* HI dissociation (HI* → H* + I*) on Ni/Si-terminated NiSi(111) carrying 6.0 preadsorbed I per square nanometre, surface cell area 1.16 nm²: harmonic transition-state theory on r2SCAN+rVV10//rev-vdW-DF2 (remark: the same calculation in rev-vdW-DF2 missed its lab check on clean surfaces' barriers; the surface itself rearranges; the layer rearranges into a higher form than its reference, and a lower one may exist) log10 of the backward rate constant in s⁻¹ (300 °C, per site at unit coverages) 3.7
* hexagonal BN, V_B-N_B associate, at the measured lattice, charge -2, spin 1/2, about C1 symmetry, nucleus: N with 3 N at 1.29 to 1.42 Å, part of the defect and with the most spin: HSE06 principal ¹⁴N hyperfine value (smallest in size) 6.58 MHz, principal ¹⁴N hyperfine value (middle in size) 6.99 MHz, principal ¹⁴N hyperfine value (largest in size) 85.7 MHz, core-polarization part of the isotropic ¹⁴N hyperfine coupling -27.2 MHz
* hydrogen interstitial near the heterointerface of an amorphous La2O3 film on amorphous HfO2, at a depth of 5.3 Å in amorphous La2O3 from interface 2, bonded to 1 La + 1 O for q = +1 and to 3 La for q = -1: HISS (remark: one site in one model; includes a wider rearrangement of the stack; the H stays a proton, with its electrons on the stack's own atoms; the same calculation in HSE06 missed its lab check) effective correlation energy U (charge 0) -2.05 eV
* reaction Ru(cymene)(tmm)* → Ru(cyclo[C(CH(CH3)2)CHCHC(CH2)CHCH])(tmm)* + H* on Ru(0001) precovered with 5.0 O per nm², 1.59 nm² cell, cymene: p-cymene, tmm: trimethylenemethane: harmonic transition-state theory on rev-vdW-DF2 (remark: this method missed its lab check on clean surfaces' barriers; any barrier to entering the layer is left out; may be too fast, as any rise to the separated fragments isn't counted) log10 of the reaction probability per collision from the gas (300 °C, if the layer doesn't block it) 0.0
* Pmn21-HfO2 (polar orthorhombic) as a freestanding (010) slab 6 cation layers thick, reference cell for hkl: 3.4 × 5.1 × 3.8 Å, adsorbate loading per face: 2 H2O per 26 Å²: r2SCAN+rVV10 (remark: not checked against measurements) effective coordination number in cation layer 1 (counted from the surface, mean of both faces) 6.7, effective coordination number in cation layer 2 (counted from the surface, mean of both faces) 6.6, effective coordination number in cation layer 3 (counted from the surface, mean of both faces) 6.7
* O vacancy with added N near the interface of amorphous Al2O3 on ZnO(11-20), depth in a-Al2O3 = 0.5 Å, relative to interface 1: TASK (remark: one site in one model; the glass itself may hold the carrier; includes a wider rearrangement of the stack; the same calculation in HSE06 missed its lab check) transition level above valence band of ZnO (+3/+2) 0.09 eV, transition level above valence band of ZnO (+2/+1) 0.15 eV, transition level above valence band of ZnO (+1/0) 0.83 eV
* Pr-doped m-ZrO2 (P21/c), 12.5 cat% Pr, with 3.12% compensating O vacancies, stress-free, Zr28Pr4O62 SQS supercell, one configuration: LDA (remark: not checked against measurements) shortest edge of the pseudocubic cell 5.154 Å, middle edge of the pseudocubic cell 5.219 Å, longest edge of the pseudocubic cell 5.286 Å
* bilayer of GaSe-type GaInSe2 (Se-Ga-In-Se from the bottom) on GaSe-type GaInSe2 (Se-In-Ga-Se from the bottom) sliding from AbbA BccB to AbbA CaaC stacking, stacking notation starts at the bottom, capitals mark anions: optB86b-vdW (remark: the same calculation in r2SCAN+rVV10 missed its lab check; sensitive to the choice of valence shells) width of a shear domain wall (Frenkel-Kontorova model) 3.58 nm
* β-ZrF4(100) carrying one extra ZrF4 formula unit, reaction Zr* + 4 F* + 3 NH3(g) → ZrF(NH2)3(g) + 3 HF(g) at the added Zr atom (originally bonded to 6 F), 1.54 nm² surface cell: rev-vdW-DF2//r2SCAN+rVV10 (remark: r2SCAN+rVV10 missed its lab check on which materials etch) overall reaction energy per atom removed 5.08 eV
* Si–Ge bond cleavage in Si(OH)3-Ge(SiH3)3 (a cluster model of SiGe) by F⁻ in aqueous solution, 3 additional explicit water molecules, 1 M etchant, associative mechanism: r2SCAN-D4/SMD//B3LYP-D4 (remark: this method missed its lab check) Gibbs energy of the reactant complex relative to the separated reactants (25 °C) 4.7 kJ/mol, Gibbs energy of the first transition state relative to the separated reactants (Si-F forms, 25 °C) 36.1 kJ/mol, Gibbs energy of the first intermediate relative to the separated reactants (adduct, 25 °C) 18.7 kJ/mol, Gibbs energy of the second transition state relative to the separated reactants (Si-Ge breaks, 25 °C) 15.7 kJ/mol, Gibbs energy of the second intermediate relative to the separated reactants (with the bond broken and a new group on the center, 25 °C) -33.2 kJ/mol, Gibbs energy of the third transition state relative to the separated reactants (H transfer, 25 °C) -16.3 kJ/mol
* gas-phase reaction Hf(MeCp)2(CH3)2 + cyclo[CH2SiH2CH2SiH2] → Hf(CH2SiH2CH2SiH2(cyclo[CHCHCHCHC(CH3)]))(MeCp)(CH3)2, second reactant: a molecular model of a carbosilane ring of two Si; surface modeled: a low-k organosilicate: ωB97X-D3(BJ) Hirshfeld charge on the Hf in the product 0.64 e, Hirshfeld charge on the Si at the reaction site in the product 0.33 e
* a-SiBCN (8 at.% H, Si28B24N54C8H10 supercell), reaction Si-N + HBr → Si-Br + H-N of one molecule with one Si-N bond, at one 1.77 Å bond picked for a low transition state and for a low product, with the attacked Si bonded to 3 N and 1 C, and the leaving N to 1 H, 1 B and 1 Si at angles of 108° and 146° to the bond: PBE0-D3(BJ) on r2SCAN+rVV10 geometries (remark: the glass is a bond-switching model; this glass's gap and easiest reactions may be those of defects) calculated gap of the cell at Γ (before the molecule comes) 4.09 eV